Calculations on La2ZnZrO6 (R-3) with r²SCAN yield a lanthanum 5d occupation number per atom of 1.2, a barycentre of the filled part of the La 5d band referenced to the valence band edge Ev of -2.63 eV, a lanthanum 4f occupation number per atom of 0.2, a barycentre of the filled part of the La 4f band referenced to the valence band edge Ev of -1.78 eV, a zinc 3d occupation number per atom of 9.9 and a barycentre of the filled part of the Zn 3d band referenced to the valence band edge Ev of -4.08 eV.
With r²SCAN, we obtain for CsNa₂TlF₆ (No. 146) a fluorine 2p occupation number per atom of 5.7 and a barycentre of the filled part of the F 2p band referenced to the valence band edge Ev of -0.97 eV.
Calculations on NiTiTaO₆ (No. 102) with r²SCAN+U yield a nickel 3d occupation number per atom of 8.0, a barycentre of the filled part of the Ni 3d band referenced to the valence band edge Ev of -3.39 eV, a titanium 3d occupation number per atom of 1.8, a barycentre of the filled part of the Ti 3d band referenced to the valence band edge Ev of -3.52 eV, a tantalum 5d occupation number per atom of 2.3 and a barycentre of the filled part of the Ta 5d band referenced to the valence band edge Ev of -4.10 eV.
Calculations on Co₄Pt₅ (No. 139) with r²SCAN yield a cobalt 3d occupation number per atom of 7.6, a centroid of the occupied Co 3d PDOS (EF = 0) of -2.93 eV, a platinum 5d occupation number per atom of 9.0 and a centroid of the occupied Pt 5d PDOS (EF = 0) of -3.66 eV.
Calculations on C₁₄H₁₅F₆IrO (No. 2) with r²SCAN+rVV10 yield an oxygen 2p occupation number per atom of 4.4, a barycentre of the filled part of the O 2p band referenced to the valence band edge Ev of -6.10 eV, a fluorine 2p occupation number per atom of 5.1 and a barycentre of the filled part of the F 2p band referenced to the valence band edge Ev of -6.91 eV.
Calculations on HgSe (mercury selenide) (No. 176) with r²SCAN+rVV10 yield a mercury 5d occupation number per atom of 9.9, a centroid of the occupied Hg 5d PDOS (EF = 0) of -6.91 eV, a selenium 4p occupation number per atom of 4.9 and a centroid of the occupied Se 4p PDOS (EF = 0) of -2.66 eV.
Calculations on Sr2GaRuO6 (C2/m) with r²SCAN yield an oxygen 2p occupation number per atom of 5.0 and a barycentre of the filled part of the O 2p band referenced to the valence band edge Ev of -2.88 eV.
With r²SCAN, we obtain for Pt2ZrIn (Pmmn) an indium 5p occupation number per atom of 2.4 and a centroid of the occupied In 5p PDOS (EF = 0) of -3.81 eV.
With r²SCAN+U, we obtain for SrBiPuO₆ (No. 163) a bismuth 6s occupation number per atom of 1.8, a barycentre of the filled part of the Bi 6s band referenced to the valence band edge Ev of -7.14 eV, a bismuth 6p occupation number per atom of 1.2, a barycentre of the filled part of the Bi 6p band referenced to the valence band edge Ev of -3.38 eV, a plutonium 6d occupation number per atom of 1.6 and a barycentre of the filled part of the Pu 6d band referenced to the valence band edge Ev of -3.26 eV.
Calculations on Au₂ZnAl (No. 12) with r²SCAN yield a gold 5d occupation number per atom of 9.7, a centroid of the occupied Au 5d PDOS (EF = 0) of -5.70 eV, a zinc 3d occupation number per atom of 10, a centroid of the occupied Zn 3d PDOS (EF = 0) of -8.20 eV, an aluminum 3p occupation number per atom of 2.7 and a centroid of the occupied Al 3p PDOS (EF = 0) of -4.80 eV.
With r²SCAN, we obtain for CrMn₃Co₄ (No. 139) a chromium 3d occupation number per atom of 5.0, a centroid of the occupied Cr 3d PDOS (EF = 0) of -3.02 eV, a manganese 3d occupation number per atom of 5.8, a centroid of the occupied Mn 3d PDOS (EF = 0) of -2.30 eV, a cobalt 3d occupation number per atom of 7.8 and a centroid of the occupied Co 3d PDOS (EF = 0) of -2.29 eV.
With r²SCAN, we obtain for Ni₃AsP (No. 14) a phosphorus 3p occupation number per atom of 3.8 and a centroid of the occupied P 3p PDOS (EF = 0) of -5.75 eV.
Calculations on AgAlP₂S₆ (No. 5) with r²SCAN+rVV10 yield a silver 4d occupation number per atom of 9.9, a barycentre of the filled part of the Ag 4d band referenced to the valence band edge Ev of -2.98 eV, an aluminum 3p occupation number per atom of 1.7, a phosphorus 3p occupation number per atom of 2.9, a sulfur 3p occupation number per atom of 4.5 and a barycentre of the filled part of the S 3p band referenced to the valence band edge Ev of -3.28 eV.
With r²SCAN, we obtain for CuAgAu₂ (No. 123) a copper 3d occupation number per atom of 9.8, a centroid of the occupied Cu 3d PDOS (EF = 0) of -2.52 eV, a silver 4d occupation number per atom of 9.9, a centroid of the occupied Ag 4d PDOS (EF = 0) of -4.65 eV, a gold 5d occupation number per atom of 9.8 and a centroid of the occupied Au 5d PDOS (EF = 0) of -4.63 eV.
Calculations on Ca8Bi5As (I-4) with r²SCAN+rVV10 yield an arsenic 4p occupation number per atom of 4.9 and a centroid of the occupied As 4p PDOS (EF = 0) of -1.49 eV.
With r²SCAN+rVV10, we obtain for ReSbO2F8 (P21/c) an oxygen 2p occupation number per atom of 4.4, a barycentre of the filled part of the O 2p band referenced to the valence band edge Ev of -1.88 eV, a fluorine 2p occupation number per atom of 5.5 and a barycentre of the filled part of the F 2p band referenced to the valence band edge Ev of -2.24 eV.
With r²SCAN+U, we obtain for NiP4O11 (P21/c) a nickel 3d occupation number per atom of 8.1, a barycentre of the filled part of the Ni 3d band referenced to the valence band edge Ev of -1.62 eV, a phosphorus 3p occupation number per atom of 1.1, a barycentre of the filled part of the P 3p band referenced to the valence band edge Ev of -6.36 eV, an oxygen 2p occupation number per atom of 4.9 and a barycentre of the filled part of the O 2p band referenced to the valence band edge Ev of -3.60 eV.
Calculations on YInAl (P-6m2) with r²SCAN yield an aluminum 3p occupation number per atom of 2.2 and a centroid of the occupied Al 3p PDOS (EF = 0) of -2.99 eV.
With r²SCAN, we obtain for NiPdAuZn (F-43m) a nickel 3d occupation number per atom of 9.0, a centroid of the occupied Ni 3d PDOS (EF = 0) of -1.09 eV, a palladium 4d occupation number per atom of 9.5, a centroid of the occupied Pd 4d PDOS (EF = 0) of -3.00 eV, a gold 5d occupation number per atom of 9.7 and a centroid of the occupied Au 5d PDOS (EF = 0) of -5.01 eV.
With r²SCAN, we obtain for Sr₁₀Si₁₀O (No. 71) a silicon 3p occupation number per atom of 3.6, a centroid of the occupied Si 3p PDOS (EF = 0) of -2.61 eV, an oxygen 2p occupation number per atom of 5.4 and a centroid of the occupied O 2p PDOS (EF = 0) of -4.08 eV.
Calculations on Hf₂FeNiBi₂ (No. 122) with r²SCAN yield a bismuth 6s occupation number per atom of 1.6, a barycentre of the filled part of the Bi 6s band referenced to the valence band edge Ev of -11.73 eV, a bismuth 6p occupation number per atom of 3.6 and a barycentre of the filled part of the Bi 6p band referenced to the valence band edge Ev of -3.65 eV.
With r²SCAN+rVV10, we obtain for Ba₃UZrS₆ (No. 167) a sulfur 3p occupation number per atom of 5.0 and a barycentre of the filled part of the S 3p band referenced to the valence band edge Ev of -3.79 eV.
Calculations on FrAmTe4 (P4/nbm) with r²SCAN+rVV10 yield an americium 6d occupation number per atom of 2.0, an americium 5f occupation number per atom of 6.6, a centroid of the occupied Am 5f PDOS (EF = 0) of -0.54 eV, a tellurium 5s occupation number per atom of 1.8, a centroid of the occupied Te 5s PDOS (EF = 0) of -10.77 eV and a tellurium 5p occupation number per atom of 4.3.
With r²SCAN+rVV10, we obtain for Ag₂AlAsSe₄ (No. 82) a selenium 4p occupation number per atom of 4.6 and a barycentre of the filled part of the Se 4p band referenced to the valence band edge Ev of -3.30 eV.
With r²SCAN+rVV10, we obtain for BaSrPbBr₆ (No. 163) a barium 5p occupation number per atom of 6.0, a barycentre of the filled part of the Ba 5p band referenced to the valence band edge Ev of -11.45 eV, a lead 6s occupation number per atom of 2.0, a barycentre of the filled part of the Pb 6s band referenced to the valence band edge Ev of -6.02 eV, a lead 6p occupation number per atom of 1.4 and a bromine 4p occupation number per atom of 5.7.
With r²SCAN, we obtain for MgZrIn₂ (No. 123) a zirconium 4d occupation number per atom of 3.5, a centroid of the occupied Zr 4d PDOS (EF = 0) of -1.90 eV, an indium 5s occupation number per atom of 1.2, a centroid of the occupied In 5s PDOS (EF = 0) of -6.26 eV, an indium 5p occupation number per atom of 2.5 and a centroid of the occupied In 5p PDOS (EF = 0) of -3.19 eV.
Calculations on Mg₁₄CrBi (No. 38) with r²SCAN yield a chromium 3d occupation number per atom of 5.1, a centroid of the occupied Cr 3d PDOS (EF = 0) of -1.89 eV, a bismuth 6s occupation number per atom of 1.9, a centroid of the occupied Bi 6s PDOS (EF = 0) of -11.50 eV, a bismuth 6p occupation number per atom of 4.5 and a centroid of the occupied Bi 6p PDOS (EF = 0) of -3.45 eV.
Calculations on Ti2Bi (I4/mmm) with r²SCAN yield a titanium 3d occupation number per atom of 2.9, a centroid of the occupied Ti 3d PDOS (EF = 0) of -1.49 eV, a bismuth 6s occupation number per atom of 1.7, a centroid of the occupied Bi 6s PDOS (EF = 0) of -11.54 eV, a bismuth 6p occupation number per atom of 3.9 and a centroid of the occupied Bi 6p PDOS (EF = 0) of -3.24 eV.
With r²SCAN+rVV10, we obtain for Ba₂AgGaS₄ (No. 14) a silver 4d occupation number per atom of 9.8, a barycentre of the filled part of the Ag 4d band referenced to the valence band edge Ev of -3.19 eV, a barium 5p occupation number per atom of 6.0, a barycentre of the filled part of the Ba 5p band referenced to the valence band edge Ev of -12.12 eV, a gallium 4s occupation number per atom of 1.0 and a barycentre of the filled part of the Ga 4s band referenced to the valence band edge Ev of -7.83 eV.
With r²SCAN, we obtain for Sc3RuGa3Sn2 (P-62m) a gallium 4p occupation number per atom of 2.3, a centroid of the occupied Ga 4p PDOS (EF = 0) of -3.51 eV, a tin 5s occupation number per atom of 1.3, a centroid of the occupied Sn 5s PDOS (EF = 0) of -7.99 eV, a tin 5p occupation number per atom of 3.1 and a centroid of the occupied Sn 5p PDOS (EF = 0) of -2.89 eV.
Calculations on Cs2Ni2RhS4 (Fmmm) with r²SCAN+rVV10 yield a sulfur 3p occupation number per atom of 4.7 and a centroid of the occupied S 3p PDOS (EF = 0) of -4.03 eV.
Calculations on Ba₂AlSnS₅ (No. 36) with r²SCAN+rVV10 yield a sulfur 3p occupation number per atom of 5.0 and a centroid of the occupied S 3p PDOS (EF = 0) of -2.98 eV.